DFT results

[PBEsol on HSE06 bands + spin-orbit coupling] ZnGeTe2 (P3m1): spherically averaged electron mobility μn (300 K) = 212.9 cm² V⁻¹ s⁻¹, basal-plane electron mobility at 300 K = 255.3 cm² V⁻¹ s⁻¹, electron mobility (∥ c, 300 K) = 128.0 cm² V⁻¹ s⁻¹, Tr(μh)/3 at T = 300 K = 69.41 cm² V⁻¹ s⁻¹, mobility of holes parallel to the basal plane at T = 300 K = 85.06 cm² V⁻¹ s⁻¹, 300 K hole mobility along the crystallographic c axis = 38.11 cm² V⁻¹ s⁻¹
[PET-OMAD-S (machine-learned potential)] InAl2N3 (P3m1), at 3 GPa: average volume per atom = 11.9 Å³/atom
[r²SCAN+D3(BJ)] BaSb2O4 (R-3m): average volume per atom = 19.3 Å³/atom
[PBEsol] Hg5SSe2Te2 (R3m): enthalpy of formation = -0.16 eV per atom